With r2SCAN+rVV10, we obtain for Ba2CuSn3 [Fmmm, no. 69] a volume of 32.2 Å³/atom.

With DFT-r2SCAN, we obtain for PrRe2Si2 [Imma, no. 74] a phonon-limited resistivity at 300 K along the best direction in r2SCAN of 27.21 μΩ cm.

With DFT-r2SCAN, we obtain for TiNbB2 [Amm2, no. 38] a resistivity at 300 K of a square wire 8 nm wide in r2SCAN, with any correction for spin-orbit coupling of 13.4 μΩ cm, a Drude lifetime of the electrons at 300 K in r2SCAN, with any correction for spin-orbit coupling of 15.9 fs, a phonon-limited resistivity at 77 K by Ziman's formula in r2SCAN, with any correction for spin-orbit coupling of 0.68 μΩ cm, a plasma energy in r2SCAN, with any correction for spin-orbit coupling of 4.77 eV, a rise of the phonon-limited resistivity with temperature at 300 K of 0.483 % per K and a ratio of the highest to the lowest resistivity by direction in r2SCAN, with any correction for spin-orbit coupling of 3.31.

With r2SCAN+U with the gap of HSE06, with independent particles, we obtain for Na2CuGaO4 [P2/m, no. 10] a film's extinction coefficient k at 365 nm of 1.28 and a film's refractive index n at 365 nm of 2.67.

With r2SCAN's bands fitted to HSE06's (with spin-orbit coupling), we obtain for kawazulite (Bi2Te2Se) a band gap of the bands used, in HSE06 with spin-orbit coupling of 0.21 eV.

Calculations on Ag2BeSnTe4 [I-42m, no. 121] with r2SCAN+rVV10 yield a shear modulus of 16 GPa and a Young's modulus of 43 GPa.

With DFT-HSE06, we obtain for Mg2HgZnS4 [I-42m, no. 121] a theoretical band gap of 2.79 eV.

With DFT-r2SCAN, we obtain for Ba3Ge2N2(101) [P21/m, no. 11] a work function of 2.26 eV.

Calculations on Ga2AlN3 [Cmc21, no. 36] with DFT-HSE06 (remark: with a line 85% as strong at 593 cm⁻¹) yield a frequency of the strongest infrared line in HSE06 of 562 cm⁻¹.

With DFT-r2SCAN, we obtain for TcRu3 [P63/mmc, no. 194] a shear modulus of 207 GPa and a Young's modulus of 516 GPa.

Calculations on La5Si3O(112) [I4/mcm, no. 140] with DFT-r2SCAN yield a work function of 2.37 eV.

With Boltzmann equation in r2SCAN+rVV10, we obtain for WSeCl3 [C2/m] (remark: relaxed again to an a axis 11% shorter than its try's) a share of the lattice thermal conductivity that is tunnelling between modes at 300 K by the Boltzmann equation in r2SCAN of 2.26 % and a mean width of the phonons, as a share of their frequency, at 300 K by the Boltzmann equation in r2SCAN of 1.54 %.

With r2SCAN+rVV10, we obtain for Na2H4Te2O7 [P-1, no. 2] a formation energy of -1.35 eV/atom.

Calculations on orthorhombic CaVO3 (double counting: following, kelvin: 600) with r2SCAN+DMFT at 600 K yield a magnetic ions' share of the states at the poorer edge of the gap by DMFT, taken as 0 if there is no gap or a wide band sets it of 0.00 %.

With r2SCAN+rVV10, we obtain for ordered Mg0.5Cd0.5Se [P-4m2, no. 115] a magnetic moment of 0.00 μB/atom.

Calculations on CoRu3 [P63/mmc] with DFT-r2SCAN yield a root-mean-square Fermi velocity of 3.32 10⁵ m/s, a plasma frequency along a of 4.47 eV, a plasma frequency along b of 4.47 eV and a plasma frequency along c of 5.08 eV.